First-principles data

PdTi3Te6 (R-3) by DFT (r2SCAN) -> mean atoms-in-molecules (AIM) basin volume for Pd 18.6 Å^3, mean atoms-in-molecules (AIM) basin volume for Ti 11.1 Å^3, mean atoms-in-molecules (AIM) basin volume for Te 33.7 Å^3
Sr₅Cr₅O₁₄ (R3̄m, #166) by r²SCAN+U -> mean atoms-in-molecules (AIM) basin volume for Sr 15.9 Å^3, mean atoms-in-molecules (AIM) basin volume for Cr 7.6 Å^3, mean atoms-in-molecules (AIM) basin volume for O 13.2 Å^3
Sc2HfTiAs4 (P2/m) by DFT (r2SCAN) -> mean atoms-in-molecules (AIM) basin volume for Sc 11.0 Å^3, mean atoms-in-molecules (AIM) basin volume for Hf 13.9 Å^3, mean atoms-in-molecules (AIM) basin volume for Ti 11.1 Å^3, mean atoms-in-molecules (AIM) basin volume for As 27.3 Å^3
Sc₄InSiC₂ (P6̄m2, #187) by DFT (r2SCAN) -> mean atoms-in-molecules (AIM) basin volume for Sc 10.8 Å^3, mean atoms-in-molecules (AIM) basin volume for In 33.5 Å^3, mean atoms-in-molecules (AIM) basin volume for Si 27.9 Å^3, mean atoms-in-molecules (AIM) basin volume for C 17.6 Å^3
Mg₂Pt₄Zn₃ (C2/m, #12) by DFT (r2SCAN) -> mean atoms-in-molecules (AIM) basin volume for Mg 5.0 Å^3, mean atoms-in-molecules (AIM) basin volume for Pt 21.6 Å^3, mean atoms-in-molecules (AIM) basin volume for Zn 12.1 Å^3
Ba₄InGe₃ (Pmm2, #25) by DFT (r2SCAN) -> mean atoms-in-molecules (AIM) basin volume for Ba 32.3 Å^3, mean atoms-in-molecules (AIM) basin volume for In 40.3 Å^3, mean atoms-in-molecules (AIM) basin volume for Ge 37.6 Å^3
Ba2CaSb2 (P21/c) by r²SCAN+rVV10 -> mean atoms-in-molecules (AIM) basin volume for Ba 33.1 Å^3, mean atoms-in-molecules (AIM) basin volume for Ca 16.1 Å^3, mean atoms-in-molecules (AIM) basin volume for Sb 62.2 Å^3
Mn3Co5 (Cmmm) by DFT (r2SCAN) -> mean atoms-in-molecules (AIM) basin volume for Mn 10.7 Å^3, mean atoms-in-molecules (AIM) basin volume for Co 12.1 Å^3